DFT results

compound	method	remark	result
AlAsSb (37.5% Sb)/In<sub>0.5625</sub>Al<sub>0.4375</sub>As<sub>0.6875</sub>Sb<sub>0.3125</sub> interface, pseudomorphic on InP(001)	HSE06 with spin–orbit coupling	-	barrier height for electrons going from the first layer to the second layer -0.265 eV; barrier height for holes going from the first layer to the second layer -0.309 eV; calculated band gap of the first layer 1.523 eV; calculated band gap of the second layer 0.948 eV
amorphous Ga<sub>0.9</sub>Zr<sub>0.1</sub>O<sub>1.55</sub> on GaSb	r2SCAN with hybrid band edges	a learned potential made the glass; this method failed its lab check	electron barrier height 0.39 eV; hole barrier height 4.018 eV
crystalline Hf<sub>3</sub>Al electrode on amorphous ZrO<sub>2</sub>, with 4.5 O/nm² at the interface	r2SCAN with HSE06 band edges	a learned potential made the glass; doubtful	p-type Schottky barrier 4.339 eV
c-BN (110) contacted by Hf<sub>3</sub>Ge<sub>2</sub>	r2SCAN with HSE06 band edges	this method failed its lab check	n-type Schottky barrier 3.07 eV; p-type Schottky barrier 2.71 eV
BeTe (110) contacted by ZrGe<sub>2</sub>	DFT (r2SCAN)	-	specific interfacial energy 0.51 J/m2
Ca5Sb3 on 6H-SiC(000-1)	DFT (r2SCAN)	-	specific interfacial energy 1.86 J/m2
GaN (10-10) contacted by ZrNi<sub>3</sub>	DFT (r2SCAN)	-	specific interfacial energy 0.46 J/m2
orthorhombic V<sub>3</sub>B<sub>4</sub> (001)/rhombohedral NiCl<sub>2</sub> (0001) interface	r2SCAN+rVV10	-	shortest film–substrate distance 2.37 angstrom